According to DFT-LDA, a neutral F monovacancy (V(F)) (5-fold site) in CsF₂ (I4/mmm) (simulation box of 30 atoms) has a net spin moment of the cell of 1 μB and a largest spin moment on one atom of 0.529 μB. According to r2SCAN meta-GGA, a substitutional As impurity at the O site (As(O)) (site 1 of 4) in monoclinic LaVO₄ (1 out of 16) has a net spin moment of the cell of 1 μB and a largest spin moment on one atom of 0.364 μB. According to TASK, a substitutional P impurity at the O site (P(O)) (5-fold site) in BaO₃ (Aea2) (4.17% P-doped) has a net spin moment of the cell of 1 μB and a largest spin moment on one atom of 0.246 μB. According to HSE06 hybrid DFT, a neutral Fe monovacancy (V(Fe)) in Sr₂FeNiO₆ (Fm3̄m) (simulation box of 40 atoms) (remark: doubtful) has a net spin moment of the cell of 16.77 μB. At the r2SCAN meta-GGA level, a substitutional Pb impurity at the In site (Pb(In)) in InCoF₆ (R3̄) (1 out of 4) shows a net spin moment of the cell of 15 μB and a largest spin moment on one atom of 3.119 μB. At the vdW-DF-cx level, a substitutional P impurity at the O site (P(O)) (site 2 of 3) in SO₃ (P2₁/c) (1 out of 24) shows a net spin moment of the cell of 1 μB and a largest spin moment on one atom of 0.775 μB. According to r2SCAN+D4, a substitutional Cu impurity at the Zn site (Cu(Zn)) (site 2 of 4) in Cd₄Zn₄S₃Se₅ (P3m1) (1 out of 12) (remark: doubtful: the moment doesn't fit the electron count, so bands are partly filled on this k-mesh) has a net spin moment of the cell of 0.747 μB and a largest spin moment on one atom of 0.240 μB. According to HSE06 hybrid DFT, a substitutional Au impurity at the Sn site (Au(Sn)) in Sr₃Sn₂O₇ (Cmcm) (1 out of 4) (remark: doubtful) has a net spin moment of the cell of 0.500 μB and a largest spin moment on one atom of 0.236 μB. According to r2SCAN meta-GGA, a neutral H monovacancy (V(H)) in NaMgIrH₆ (F4̄3m) (simulation box of 36 atoms) has a net spin moment of the cell of 1 μB and a largest spin moment on one atom of 0.341 μB. According to HSE06 hybrid DFT, a substitutional P impurity at the O site (P(O)) (next to 2 Ba and 2 La) in BaLa₂O₄ (Cmcm) (12.5% P-doped) (remark: doubtful) has a net spin moment of the cell of 0.500 μB and a largest spin moment on one atom of 0.309 μB. According to r2SCAN meta-GGA, Cd substituting for Li in K5LiSb2 (R-3m) (1 in 4) (remark: doubtful) has a net spin moment of the cell of 0.250 μB and a largest spin moment on one atom of 0.019 μB. At the r2SCAN meta-GGA level, Ge substituting for Ag in AgNCO (P21/m) (1 in 8) shows a net spin moment of the cell of 1 μB and a largest spin moment on one atom of 0.133 μB. According to r2SCAN+D4, a neutral Br monovacancy (V(Br)) (3-fold site) in ordered Cs₀.₆Li₀.₄Br (Imm2) (simulation box of 30 atoms) has a net spin moment of the cell of 1 μB and a largest spin moment on one atom of 0.054 μB. At the r2SCAN meta-GGA level, a substitutional Sn impurity at the In site (Sn(In)) in InAl₅PAs₅ (P3m1) (1 out of 4) (remark: doubtful: the moment doesn't fit the electron count, so bands are partly filled on this k-mesh) shows a net spin moment of the cell of 0.556 μB and a largest spin moment on one atom of 0.083 μB. According to r2SCAN meta-GGA, neutral interstitial H (Hᵢ) in Ba₂Mg₂Sb₃ (P1̄) (simulation box of 28 atoms) has a net spin moment of the cell of 1 μB and a largest spin moment on one atom of 0.181 μB. According to PBEsol+SOC, Co substituting for Ge in α-cristobalite GeO2 (P41212) (1 in 8) has a net spin moment of the cell of 4.99 μB, a largest spin moment on one atom of 3.048 μB and a largest orbital moment on one atom, in size of 0.040 μB. According to DFT (PBEsol), C substituting for O (site 1 of 4) in CaAl4O7 (C2/c) (1 in 28) has a net spin moment of the cell of 2 μB and a largest spin moment on one atom of 0.978 μB. At the HSE06+D3(BJ) level, As substituting for S (site 2 of 3) in WVS3Se (Imm2) (1 in 12) shows a net spin moment of the cell of 4.774 μB and a largest spin moment on one atom of 1.331 μB. At the optB86b-vdW level, neutral Sn on the Mg site (Sn(Mg)) (13-fold site) in Mg₆CoSn₂ (P6̄2m) (simulation box of 27 atoms) (remark: doubtful) shows a net spin moment of the cell of 1.63 μB. According to vdW-DF2, a substitutional N impurity at the S site (N(S)) (site 4 of 4) in RbSbS₂ (P1̄) (1 out of 16) has a net spin moment of the cell of 1.002 μB and a largest spin moment on one atom of 0.253 μB. At the AM05 level, a substitutional Br impurity at the O site (Br(O)) (3-fold site) in beta-B₂O₃ (Cmc2₁) (1 out of 18) shows a net spin moment of the cell of 1 μB and a largest spin moment on one atom of 0.243 μB. At the SOGGA level, neutral interstitial O (Oᵢ) in Ag₂AuGaF₆ (C2/m) (simulation box of 30 atoms) shows a net spin moment of the cell of 2 μB and a largest spin moment on one atom of 0.534 μB. At the HSE06 hybrid DFT level, Se substituting for Bi (12-fold site) in Ba5Bi2O2 (P4/mmm) (1 in 8) (remark: doubtful) shows a net spin moment of the cell of 1 μB. At the r2SCAN+rVV10 level, a substitutional Li impurity at the Sn site (Li(Sn)) in tetragonal rutile SnO₂ (1 out of 8) (remark: doubtful) shows a net spin moment of the cell of 3 μB and a largest spin moment on one atom of 0.408 μB.